DFT results

amorphous SiO2 with 4.1 OH per nm², H2O adsorbed on a full inhibitor layer of ethanol (bound by EtOH + OH* → C2H5O* + H2O; 3.4 per nm²), 1.45 nm² cell by transition-state theory on rev-vdW-DF2//r²SCAN+rVV10 (remark: r2SCAN+rVV10 missed its lab check on layers' densities and losses; one patch of a glass that a learned potential made; the slab has a lower form) => Arrhenius activation energy of molecular desorption (250 °C) 0.44 eV, log10 of the rate constant of molecular desorption in s⁻¹ (150 °C) 11.2, log10 of the rate constant of molecular desorption in s⁻¹ (250 °C) 12.2, log10 of the rate constant of molecular desorption in s⁻¹ (350 °C) 12.9
amorphous HfO2 film surface with an areal OH density of 6.7/nm², HfI4 adsorbed on a full inhibitor layer of butylphosphonic acid (bound by BuPO3H2 + OH* → PC4H10O3* + H2O; 3.3 per nm²), 1.19 nm² cell by transition-state theory on ωB97M-V//r²SCAN+rVV10 (remark: not checked against measurements; one patch of a glass that a learned potential made; with estimated vibrations) => Arrhenius activation energy of molecular desorption (250 °C) 0.63 eV, log10 of the rate constant of molecular desorption in s⁻¹ (150 °C) 10.3, log10 of the rate constant of molecular desorption in s⁻¹ (250 °C) 11.7, log10 of the rate constant of molecular desorption in s⁻¹ (350 °C) 12.7
a-Si3N4 slab terminated by NH2 (4.3 nm⁻²) and NH (4.3 nm⁻²), tetrakis(dimethylamido)hafnium adsorbed on a full inhibitor layer of butylamine (bound by BuNH2 → C4H11N*; 1.7 per nm²), less one molecule per cell,, 1.16 nm² cell by transition-state theory on HSE06-D3(BJ)//r²SCAN+rVV10 (remark: not checked against measurements; one patch of a glass that a learned potential made; the slab has a lower form; with estimated vibrations) => Arrhenius activation energy of molecular desorption (250 °C) 1.49 eV, log10 of the rate constant of molecular desorption in s⁻¹ (150 °C) 6.0, log10 of the rate constant of molecular desorption in s⁻¹ (250 °C) 9.4, log10 of the rate constant of molecular desorption in s⁻¹ (350 °C) 11.7
W (110), bare, methoxo(methyl)bis(methylcyclopentadienyl)hafnium adsorbed on a full inhibitor layer of butanal (bound by butanal → C4H7O* + ½ H2; 4.0 per nm²), less one molecule per cell,, 1.48 nm² cell by transition-state theory on r²SCAN+rVV10 (remark: not checked against measurements; with estimated vibrations) => Arrhenius activation energy of molecular desorption (250 °C) 1.01 eV, log10 of the prefactor of molecular desorption in s⁻¹ (250 °C) 18.8, log10 of the rate constant of molecular desorption in s⁻¹ (150 °C) 6.7, log10 of the rate constant of molecular desorption in s⁻¹ (250 °C) 9.0, log10 of the rate constant of molecular desorption in s⁻¹ (350 °C) 10.6
amorphous Al2O3 film surface with an areal OH density of 7.2/nm², H2 adsorbed on a full inhibitor layer of (dimethylamino)trimethylsilane (bound by SiMe3(NMe2) + H* → SiC3H9* + C2H7N; 2.7 per nm²), 1.11 nm² cell by transition-state theory on rev-vdW-DF2//r²SCAN+rVV10 (remark: r2SCAN+rVV10 missed its lab check on layers' densities and losses; one patch of a glass that a learned potential made; the slab has a lower form) => Arrhenius activation energy of molecular desorption (250 °C) 0.03 eV, log10 of the rate constant of molecular desorption in s⁻¹ (150 °C) 12.2, log10 of the rate constant of molecular desorption in s⁻¹ (250 °C) 12.3, log10 of the rate constant of molecular desorption in s⁻¹ (350 °C) 12.3, log10 of the rate constant of molecular desorption in s⁻¹ (450 °C) 12.3
Ru (0001), bare, methoxo(methyl)bis(methylcyclopentadienyl)hafnium adsorbed on a full inhibitor layer of pyridine (bound by pyridine → pyridine*; 2.5 per nm²), less one molecule per cell,, 1.57 nm² cell by transition-state theory on rev-vdW-DF2//r²SCAN+rVV10 (remark: not checked against measurements; with estimated vibrations) => Arrhenius activation energy of molecular desorption (250 °C) 1.31 eV, log10 of the rate constant of molecular desorption in s⁻¹ (150 °C) 5.7, log10 of the rate constant of molecular desorption in s⁻¹ (250 °C) 8.8, log10 of the rate constant of molecular desorption in s⁻¹ (350 °C) 10.8
bare Mo(110), MoCl5 adsorbed on a full inhibitor layer of N,N-dimethylaniline (bound by PhNMe2 → C8H10N* + ½ H2; 2.0 per nm²), 1.54 nm² cell by transition-state theory on optB88-vdW//r²SCAN+rVV10 (remark: not checked against measurements; with estimated vibrations) => Arrhenius activation energy of molecular desorption (400 °C) 2.42 eV, log10 of the rate constant of molecular desorption in s⁻¹ (250 °C) -5.3, log10 of the rate constant of molecular desorption in s⁻¹ (400 °C) -0.1, log10 of the rate constant of molecular desorption in s⁻¹ (550 °C) 3.2